Simulation summary

Pd$_2$Si (11-21) (P-62m)/Zn$_2$PN$_3$ (100) (Cmc2$_1$) contact
functional: r2SCAN+rVV10 with HSE06 band edges
remark: this method failed a lab check: a barrier's change between two metals on one substrate
n-type barrier height: 2.02 eV
p-type barrier height: 2.19 eV

ZrO$_2$–La$_3$Sb interface
functional: r²SCAN
remark: a learned potential made the glass; this method failed a lab check: effective work function on HfO₂
effective work function (EWF): 3.52 eV

monoclinic copper molybdenum oxide (Cu$_2$MoO$_5$) [No. 12]
functional: r²SCAN
maximum on-site magnetic moment: 0.63 μB
magnetic polarization J: 0.00 T
energy change from FM to the most stable non-FM ordering: -13 meV per magnetic atom

MoO$_2$ (10-1) (P2$_1$/c) on a BaSiN$_2$ (010) (Cmce) substrate
functional: r2SCAN+rVV10
d$_{min}$ (film–substrate): 2.79 Å
interfacial dipole energy: 4.22 eV

Bi$_2$Ir$_2$O$_7$ (100) (Fd-3m) on an In$_2$O$_3$ (100) (Ia-3) substrate
functional: r2SCAN+rVV10
d$_{min}$ (film–substrate): 2.04 Å

vertical MoSi$_2$N$_4$/PbI$_2$ heterostructure of monolayers
functional: HSE06 with r2SCAN's spin-orbit shift
theoretical bandgap of PbI$_2$: 2.54 eV
theoretical bandgap of MoSi$_2$N$_4$: 2.40 eV

Cs$_2$Se$_3$ (010) (Cmc2$_1$) on a NaCl (100) (Fm-3m) substrate
functional: r2SCAN+rVV10
work of separation per unit area: 0.252 J/m2
d$_{min}$ (film–substrate): 3.15 Å
interfacial dipole energy: -0.971 eV

1L-WSSe (S side down) in contact with ZrSiSe
functional: r2SCAN+rVV10 with HSE06 band edges
remark: this method failed a lab check: a barrier's change between two contacts, against spectra
n-type barrier height: 0.942 eV
p-type barrier height: 0.988 eV

LaScO$_3$ (100) (Pnma) on top of Na$_2$PtO$_2$ (001) (Immm)
functional: r2SCAN+rVV10 with HSE06 band edges
VBM of LaScO$_3$ relative to Na$_2$PtO$_2$: -2.20 eV
CBM of LaScO$_3$ relative to Na$_2$PtO$_2$: 0.445 eV

SnS2 on PbBi2Te4
functional: HSE06 with r2SCAN's spin-orbit shift
theoretical bandgap of SnS$_2$: 2.46 eV

Pr$_2$O$_3$ (110) (Ia-3) on a GaP (110) (F-43m) substrate
functional: r2SCAN+rVV10
work of separation per unit area: 1.54 J/m2
d$_{min}$ (film–substrate): 1.91 Å
interfacial dipole energy: -3.02 eV

P6/mmm MgB2(0001) on Pmmn Cu3Al(100)
functional: r2SCAN+rVV10
work of separation per unit area: 3.84 J/m2
d$_{min}$ (film–substrate): 2.05 Å
contact potential V$_c$: 1.08 eV

AlGaN$_2$ (100) (Pmc2$_1$) [wurtzite (11-20)] on top of Cr$_2$O$_3$ (01-12) (R-3c)
functional: r2SCAN+rVV10 with HSE06 band edges
VBM of AlGaN$_2$ relative to Cr$_2$O$_3$: 0.364 eV
CBM of AlGaN$_2$ relative to Cr$_2$O$_3$: 0.208 eV

junction between AlPSb (Sb fraction 0.75) and GaSb, (001) orientation, at the in-plane lattice constant of GaSb
functional: HSE06+SOC
CBM of GaSb relative to AlP$_{0.25}$Sb$_{0.75}$: -0.0678 eV
VBM of AlP$_{0.25}$Sb$_{0.75}$ relative to GaSb: -0.531 eV
theoretical bandgap of AlP$_{0.25}$Sb$_{0.75}$: 1.19 eV
theoretical bandgap of GaSb: 0.589 eV

Pd$_{20}$Te$_7$ (01-12) (R-3)/PbZrO$_3$ (100) (Pbam) contact
functional: r2SCAN+rVV10 with HSE06 band edges
remark: this method failed a lab check: a barrier's change between two metals on one substrate
n-type barrier height: 2.00 eV
p-type barrier height: 1.53 eV

Al (111) (Fm-3m) on an YCu$_5$ (0001) (P6/mmm) substrate, coincidence cell 2
functional: r2SCAN+rVV10
work of separation per unit area: 2.87 J/m2
d$_{min}$ (film–substrate): 2.38 Å
contact potential V$_c$: -0.574 eV

1L-MoSi$_2$N$_4$ in contact with Cd (0001)
functional: r2SCAN+rVV10 with HSE06 band edges
remark: this method failed a lab check: a barrier's change between two contacts, against spectra
n-type barrier height: 0.0649 eV
p-type barrier height: 2.31 eV

Y$_3$Al$_5$O$_{12}$ (110) (Ia-3d) on top of BaF$_2$ (110) (Fm-3m)
functional: r2SCAN+rVV10 with HSE06 band edges
VBM of Y$_3$Al$_5$O$_{12}$ relative to BaF$_2$: 3.19 eV
CBM of Y$_3$Al$_5$O$_{12}$ relative to BaF$_2$: 0.599 eV

Pm-3m BaMoO3(100) on P63/mmc BaAgP(10-10)
functional: r2SCAN+rVV10
d$_{min}$ (film–substrate): 2.22 Å
interfacial dipole energy: -0.0958 eV

Al (100) (Fm-3m) on a BiOF (001) (P4/nmm) substrate
functional: r2SCAN+rVV10
d$_{min}$ (film–substrate): 1.83 Å
interfacial dipole energy: 0.923 eV

F-43m ZnTe(100) on Fm-3m GeTe(100), fit 2
functional: r2SCAN+rVV10 with HSE06 band edges
VBM of ZnTe relative to GeTe: -0.534 eV
CBM of ZnTe relative to GeTe: 1.22 eV

P-31m SrSb2O6(10-11) on P3221 SiO2(10-10)
functional: r2SCAN+rVV10 with HSE06 band edges
VBM of SrSb$_2$O$_6$ relative to SiO$_2$: -0.423 eV
CBM of SrSb$_2$O$_6$ relative to SiO$_2$: -3.43 eV

ScAl$_3$N$_4$ (010) (Cm) [wurtzite (11-20)] on top of MoS$_2$ (0001) (P6$_3$/mmc)
functional: r2SCAN+rVV10 with HSE06 band edges
VBM of ScAl$_3$N$_4$ relative to MoS$_2$: -0.624 eV
CBM of ScAl$_3$N$_4$ relative to MoS$_2$: 2.97 eV

Cu (111) (Fm-3m) on a GeS$_2$ (001) (P2$_1$/c) substrate
functional: r2SCAN+rVV10
remark: this method failed a lab check: work of separation
work of separation per unit area: 0.937 J/m2